A Rh atom occupying a Zr lattice site in monoclinic zirconia in P2<sub>1</sub>/c was studied in r2SCAN (remark: the spin is unsure), where its local moment on the Rh atom (charge +4, in its PAW sphere) equals 1.29 μB, its local moment on the Rh atom (charge +2, in its PAW sphere) equals 1.42 μB, its local moment on the Rh atom (charge +1, in its PAW sphere) equals 1.15 μB and its local moment on the Rh atom (charge 0, in its PAW sphere) equals 0.73 μB. Within r2SCAN, Rh on Ga's site in ZnInGaO4 in R3m (remark: the spin is unsure) is found to have a local moment on the Rh atom (charge 0, in its PAW sphere) of 1.49 μB and a local moment on the Rh atom (charge -1, in its PAW sphere) of 0.79 μB.